First-principles data

| Compound | Space group | Functional | Result |
|---|---|---|---|
| K2 Mn1 Pt3 Se6 | R-3m, No. 166 | r²SCAN+rVV10 | theoretical direct gap Eg^dir 0.56 eV |
| Ac2 Br2 O4 Th1 | P-3m1, No. 164 | r²SCAN+rVV10 | modulus of elasticity in shear 21 GPa; Young's modulus (Y) 55 GPa |
| O4 Pb1 S1 | I41/amd, No. 141 | r²SCAN | volume per atom 15 Å3/atom |
| Ba2 Mn1 O6 Ti1 | R3m, No. 160 | r²SCAN+U | heat of formation -3.0 eV atom⁻¹ |
| B1 H2 O4 Y1 | Fdd2, No. 43 | HSE | heat of formation -2.4 eV atom⁻¹ |
| Ba5 Nb4 O15 | P-3m1, No. 164 | r²SCAN | ρ_calc 6.24 g/cm3; formation energy ΔEcp relative to the most competing phases -42 meV per atom; atomization energy per atom 6.48 eV atom⁻¹ |
| KZnMnF6 | Fddd | r²SCAN | largest atomic magnetic moment 3.30 Bohr magnetons; magnetization 0.38 T; absolute value of the spin polarization at EF 100 %; energy advantage of parallel spin alignment over the best alternative arrangement 26 meV per magnetic atom |
| TlAuS2 | P21/c | r²SCAN+rVV10 | volume per atom 24 Å3/atom |